Hf3Hg4C2 [P-3m1] was studied in r²SCAN, where its formation energy per atom equals -0.55 eV per atom.

Within r²SCAN, gadolinium monoxide [P3m1] is found to have a formation energy per atom of -3.02 eV per atom.